First-principles data

crystal & case & method & remark & core-level Ga 2p3/2 binding energy (from the vacuum level of the adsorbate-free surface, calibrated to one measured line) [eV] \\
\hline
hydroxylated β-Ga2O3(010) (5.8 terminal OH/nm², 5.8 bridging OH/nm²) & surface Ga atom (bonded to 4 O, and to F of the adsorbate; 1.8 Å below the adsorbate-free surface's top heavy atom) beside intact adsorbed MoF6, surface concentration Γ = 0.73 nm⁻² & PBEsol ΔSCF on r2SCAN+rVV10 geometries & its lab check passed, but had no case like this; its calibration, in a metal, may not carry over; at best metastable, as a reacted form is lower; a bond of the surface opens & 1122.66 \\